{"formula": "InMg2O6Ta", "sg": "R3, #146", "case": "evaluated at temperature T = 600 K", "xc": "r2SCAN", "median MFP of heat-carrying phonons [nm]": 27, "median v_g of heat-carrying phonons [km/s]": 3.4, "median heat-carrier lifetime [ps]": 6.8}
{"formula": "BaAu2SnS4", "sg": "C2221", "case": "at 300 K", "xc": "r2SCAN+rVV10", "median MFP of heat-carrying phonons [nm]": 26, "median v_g of heat-carrying phonons [km/s]": 1.4, "median heat-carrier lifetime [ps]": 15}
{"formula": "kutnohorite C2CaMnO6", "case": "evaluated at temperature T = 600 K", "xc": "r2SCAN+U", "median MFP of heat-carrying phonons [nm]": 6.0, "median v_g of heat-carrying phonons [km/s]": 3.3, "median heat-carrier lifetime [ps]": 1.6}
{"formula": "HgMg2S3", "sg": "Fdd2, #43", "case": "evaluated at temperature T = 300 K", "xc": "r2SCAN", "median MFP of heat-carrying phonons [nm]": 22, "median v_g of heat-carrying phonons [km/s]": 1.8, "median heat-carrier lifetime [ps]": 19}
{"formula": "CoSbS", "sg": "P213", "case": "at 600 K", "xc": "r2SCAN", "median MFP of heat-carrying phonons [nm]": 36, "median v_g of heat-carrying phonons [km/s]": 3.1, "median heat-carrier lifetime [ps]": 11}
{"formula": "MnN5Sr6", "sg": "P6_3/mcm, #193", "case": "evaluated at temperature T = 300 K", "xc": "r2SCAN", "median MFP of heat-carrying phonons [nm]": 22, "median v_g of heat-carrying phonons [km/s]": 2.6, "median heat-carrier lifetime [ps]": 8.8}
{"formula": "F2MnO8P2V", "sg": "P-1, #2", "case": "evaluated at temperature T = 600 K", "xc": "r2SCAN+U", "median MFP of heat-carrying phonons [nm]": 6.5, "median v_g of heat-carrying phonons [km/s]": 3.2, "median heat-carrier lifetime [ps]": 2.1}
{"formula": "MgSe3Zr", "sg": "P2_1/m, #11", "case": "evaluated at temperature T = 600 K", "xc": "r2SCAN+rVV10", "median MFP of heat-carrying phonons [nm]": 11, "median v_g of heat-carrying phonons [km/s]": 2.1, "median heat-carrier lifetime [ps]": 4.7}
{"formula": "ordered TlTe0.5S1.5", "sg": "Pnma, #62", "case": "evaluated at temperature T = 300 K", "xc": "r2SCAN+rVV10", "median MFP of heat-carrying phonons [nm]": 14, "median v_g of heat-carrying phonons [km/s]": 1.2, "median heat-carrier lifetime [ps]": 11}
{"formula": "Ag2S3SeSnSr", "sg": "P1, #1", "case": "evaluated at temperature T = 300 K", "xc": "r2SCAN+rVV10", "median MFP of heat-carrying phonons [nm]": 8.4, "median v_g of heat-carrying phonons [km/s]": 1.5, "median heat-carrier lifetime [ps]": 5.2}
{"formula": "Ru2Si", "sg": "Pnma", "case": "at 600 K", "xc": "r2SCAN", "median MFP of heat-carrying phonons [nm]": 14, "median v_g of heat-carrying phonons [km/s]": 3.0, "median heat-carrier lifetime [ps]": 3.9}
{"formula": "CrF6Ir", "sg": "R-3, #148", "case": "evaluated at temperature T = 600 K", "xc": "r2SCAN+U", "median MFP of heat-carrying phonons [nm]": 21, "median v_g of heat-carrying phonons [km/s]": 3.3, "median heat-carrier lifetime [ps]": 6.1}
{"formula": "AgInGa4Te8", "sg": "C2", "case": "at 300 K", "xc": "r2SCAN+rVV10", "median MFP of heat-carrying phonons [nm]": 88, "median v_g of heat-carrying phonons [km/s]": 1.6, "median heat-carrier lifetime [ps]": 44}
{"formula": "BaGeSe3", "sg": "Cmce", "case": "at 300 K", "xc": "r2SCAN+rVV10", "median MFP of heat-carrying phonons [nm]": 11, "median v_g of heat-carrying phonons [km/s]": 1.6, "median heat-carrier lifetime [ps]": 4.8}
{"formula": "Ba3CoO9Ru2", "sg": "Cmcm, #63", "case": "evaluated at temperature T = 600 K", "xc": "r2SCAN+U", "median MFP of heat-carrying phonons [nm]": 10, "median v_g of heat-carrying phonons [km/s]": 2.6, "median heat-carrier lifetime [ps]": 3.6}
{"formula": "Mn2O8Te3", "sg": "C2/c, #15", "case": "evaluated at temperature T = 300 K", "xc": "r2SCAN+U", "median MFP of heat-carrying phonons [nm]": 20, "median v_g of heat-carrying phonons [km/s]": 1.9, "median heat-carrier lifetime [ps]": 9.4}